Formula, Space group, Theory, "Theoretical DD-RSH-CAM direct–fundamental gap difference Eg,dir − Eg [eV]"
Ag₂BaGeS₄, I-42m, DD-RSH-CAM with spin-orbit coupling, 0.51
GeSiB₆, Imma, DD-RSH-CAM with spin-orbit coupling, 0.13
W₂TaAl₂LiN₆, C222₁, DD-RSH-CAM with spin-orbit coupling, 0.67
CaMgO2, Pmmn, DD-RSH-CAM, 0.00